Calculated properties

| Crystal | System | Theory | Remark | Result |
|---|---|---|---|---|
| the reaction cyclo[C(CH(CH3)2)CHCHC(CH2)CHCH]* → cyclo[C(C(CH3)2)CHCHC(CH2)CHCH]* + H* on Ru(0001) | - | RPBE//rev-vdW-DF2 | not checked against measurements | ΔE_r (each adsorbed species calculated separately) 0.18 eV |
| a-HfO₂ with a surface OH coverage of 6.7 per nm² | reaction O-H* + Hf(NMe2)4 → O-Hf(NMe2)3* + HNMe2 (Hf(NMe2)4 = tetrakis(dimethylamido)hafnium) at a full inhibitor layer of pyrrole (bound by pyrrole + OH* → C4H4N* + H2O; 3.3 per nm²), 1.19 nm² cell | HSE06-D3(BJ)//r²SCAN+rVV10 | not checked against measurements; one patch of a glass that a learned potential made | adsorbed-product state energy with respect to the isolated reactants -0.40 eV; overall reaction energy, separated reactants to separated products -1.01 eV |
| step TaCl₅* + H* → TaCl₄* + HCl* on TaSi₂(101̄2) with Si termination | - | RPBE//rev-vdW-DF2 | this method puts whole depositions too far uphill | ΔE_r (each adsorbed species calculated separately) 0.71 eV |
| *SiBr₃ → *SiBr₂ + *Br on C54-TiSi₂(111) (Si-terminated) | - | optB88-vdW//rev-vdW-DF2 | not checked against measurements | ΔE_r (each adsorbed species calculated separately) -0.02 eV |
| Si0.5Ge0.5(100)-(2×1), with one Cl on each dimer atom | reaction B2H6 → B2H5* + H*, 1.22 nm² cell | optB88-vdW//r²SCAN+rVV10 | not checked against measurements; one random arrangement of the alloy | adsorbed-product state energy with respect to the isolated reactants 0.59 eV |
| *SiClN(CH₃)₂ → *SiN(CH₃)₂ + *Cl on Mo₅Si₃(110) (Si-terminated) | - | r²SCAN+rVV10//rev-vdW-DF2 | not checked against measurements | ΔE_r (each adsorbed species calculated separately) -0.58 eV |
| Al(CH₃O)I(ads) → AlI(ads) + CH₃O(ads) on Al₃Ta(110) with Al termination | - | optB88-vdW//rev-vdW-DF2 | this method puts whole depositions too far uphill; the surface itself rearranges | ΔE_r (each adsorbed species calculated separately) 0.62 eV |
| Al(CH₂CHCH₂)(N(CH₃)₂)* → Al(CH₂CHCH₂)* + N(CH₃)₂* on Al/Rh-terminated RhAl(110) | - | rev-vdW-DF2 | this method puts whole depositions too far uphill | ΔE_r (each adsorbed species calculated separately) 0.65 eV |
| a-SiO₂ with a surface OH coverage of 4.1 per nm² | reaction butanal → C4H8O* (in which the surface's O-Si bond parts), 1.45 nm² cell | HSE06-D3(BJ)//r²SCAN+rVV10 | not checked against measurements; one patch of a glass that a learned potential made; the slab has a lower form | adsorbed-product state energy with respect to the isolated reactants -1.58 eV |
| scission of chemisorbed CH₂C(C)CCH into adsorbed CH₂CC and adsorbed CHC on CsCl-type RuSi(110) with Ru/Si termination | - | rev-vdW-DF2 | not checked against measurements | ΔE_r (each adsorbed species calculated separately) 0.23 eV |
| elementary step CH₃NH₂* + * → CH₂NH₂* + H* on Ir(111) | - | r²SCAN+rVV10//rev-vdW-DF2 | not checked against measurements | ΔE_r (each adsorbed species calculated separately) -0.26 eV |
| Si(111) surface with each topmost Si atom bonded to one H atom | etch step (*Si)3SiH + I(g) → (*Si)3Si• + HI(g) (I• taking H), 1.15 nm² cell | HSE06-D3(BJ)//r²SCAN+rVV10 | not checked against measurements; the product is barely a minimum; without the halogen atom's spin-orbit coupling | ΔE (separated reactants → adsorbed products) -0.26 eV |
| NH-terminated TiN(111) (a full NH monolayer on the sites of the next N layer) | reaction N-H* + Ru(EtCp)2 → N-Ru(EtCp)* + EtCpH (Ru(EtCp)2 = bis(ethylcyclopentadienyl)ruthenium), 0.93 nm² cell | optB88-vdW//r²SCAN+rVV10 | not checked against measurements | overall reaction energy, separated reactants to separated products 0.55 eV |
| CCHCHCHCO* fragmentation step giving CHCHCHC* + CO* on an Ni(111) slab | - | rev-vdW-DF2 | not checked against measurements | ΔE_r (each adsorbed species calculated separately) -0.65 eV |
| reaction Cu(Me-amd)* → Cu(CH3NC(CH3)NCH2)* + H* on Cu(111) | Me-amd: N,N'-dimethylacetamidinate | RPBE//rev-vdW-DF2 | this method puts whole depositions too far uphill | ΔE_r (each adsorbed species calculated separately) 0.49 eV |
| reaction of adsorbed MoO(NH₂)Cl₃ with adsorbed H to produce adsorbed MoO(NH₂)Cl₂ and HCl on the Mo/N-terminated (001) surface of β-Mo₂N | - | RPBE//rev-vdW-DF2 | this method puts whole depositions too far uphill | ΔE_r (each adsorbed species calculated separately) 1.17 eV |
| elementary step (CH₃)₃CNH* + * → (CH₃)₃CN* + H* on Mo(110) | - | r²SCAN+rVV10//rev-vdW-DF2 | not checked against measurements | ΔE_r (each adsorbed species calculated separately) -1.22 eV |
| O-precovered W(110) (θ = 0.5 ML, threefold hollows, 2×1 structure) | reaction Hf(NMe2)4 → Hf(NMe2)3* + NMe2* (Hf(NMe2)4 = tetrakis(dimethylamido)hafnium), 1.13 nm² cell | RPBE//r²SCAN+rVV10 | not checked against measurements | adsorbed-product state energy with respect to the isolated reactants 0.95 eV |
| Cu₂O(100) with 5.6×10¹⁴ cm⁻² bridging OH (copper native oxide model) | reaction O-H* + Ru(EtCp)(dmpd) → O-Ru(EtCp)* + Hdmpd (Ru(EtCp)(dmpd) = (2,4-dimethylpentadienyl)(ethylcyclopentadienyl)ruthenium), 1.43 nm² cell | r²SCAN+rVV10 | not checked against measurements | adsorbed-product state energy with respect to the isolated reactants -0.55 eV; overall reaction energy, separated reactants to separated products 0.41 eV; by-product desorption energy 0.96 eV |
| amorphous Si3N4 with 4.3 NH2 and 4.3 NH per nm² | reaction [C5H7O2]* + Mo(MeCp)(CO)2(NO) → [C5H7O2]Mo(MeCp)(CO)(NO)* + CO (Mo(MeCp)(CO)2(NO) = dicarbonyl(methylcyclopentadienyl)(nitrosyl)molybdenum) at a full inhibitor layer of acetylacetone (enol) (bound by Hacac + NH2* → C5H7O2* + NH3; 3.4 per nm²), less one molecule per cell,, 1.16 nm² cell | optB88-vdW//r²SCAN+rVV10 | not checked against measurements; its edge-sharing tetrahedra may be unusually reactive; one patch of a glass that a learned potential made; the slab has a lower form | adsorbed-product state energy with respect to the isolated reactants 0.02 eV; overall reaction energy, separated reactants to separated products 0.35 eV |
| otherwise clean Ge(001)-2×1 at ε∥ = −1.5% | reaction Cl* + H* → HCl(g) (recombinative desorption) at the two atoms of one dimer (Ge-Cl and Ge-H), 2.48 nm² cell | HSE06-D3(BJ)//r²SCAN+rVV10 | not checked against measurements | overall reaction energy, products separated 1.89 eV; ΔE_r to the adsorbed product state, prior to desorption 1.56 eV; product desorption energy 0.33 eV |
| bond-breaking step that turns adsorbed Si₂H₆ into adsorbed SiH₃SiH₂ plus hydrogen adatom on Co/Si-terminated CoSi(100) | - | r²SCAN+rVV10//rev-vdW-DF2 | not checked against measurements; the slab's lower magnetic state isn't used | ΔE_r (each adsorbed species calculated separately) -0.54 eV |
| the reaction CHC* → CH* + C* on Al-terminated RuAl(100) | - | RPBE//rev-vdW-DF2 | not checked against measurements | ΔE_r (each adsorbed species calculated separately) 0.83 eV |
| reaction Ir(cyclo[C(CHCH3)CHCHCHCH])(cod)* → Ir(cod)* + cyclo[C(CHCH3)CHCHCHCH]* on Si-terminated IrSi(011) (axes b < a < c) | cod: 1,5-cyclooctadiene | optB88-vdW//rev-vdW-DF2 | this method puts whole depositions too far uphill | ΔE_r (each adsorbed species calculated separately) -1.12 eV |